First-principles data

cubic ZrHg [#221], treated as non-magnetic | r2SCAN meta-GGA | D_calc 11.29 g/cc | cohesive energy Ec 3.29 eV atom⁻¹ | D(EF) 0.151 per eV per atom
rhombohedral Cs2CaYBr6 [#160] | r2SCAN meta-GGA | formation energy per atom -2.10 eV atom⁻¹
hexagonal ZrTiNi6 [#194] | r2SCAN meta-GGA | V/N 12.1 Å^3/atom
cubic GdPt3 [#221] | DFT (PBE) | B0 166 GPa